Simulation summary

transition-state theory on rev-vdW-DF2 on r²SCAN+rVV10 geometries predicts that one F atom on free-standing graphene with a six-atom hole (one ring) whose 6 rim atoms are replaced by N (remark: not checked against measurements; rough, by a factor of ten or more; no tunnelling) has a log10 of the rate of crossing the barrier through the sheet in s⁻¹ (from where it lands, 25 °C) of 1.5 and a log10 of the rate of crossing the barrier through the sheet in s⁻¹ (from where it lands, 400 °C) of 8.4.
transition-state theory on HSE06-D3(BJ) on r²SCAN+rVV10 geometries gives single S atom on free-standing 1L h-BN with a single B vacancy rimmed by 3 substitutional O atoms (remark: not checked against measurements; bonds of the sheet break open; the atom probably desorbs more easily than it passes; rough, by a factor of ten or more; no tunnelling) a log10 of the rate of crossing the barrier through the sheet in s⁻¹ (from where it lands, 25 °C) of -31.4 and a log10 of the rate of crossing the barrier through the sheet in s⁻¹ (from where it lands, 400 °C) of -7.3.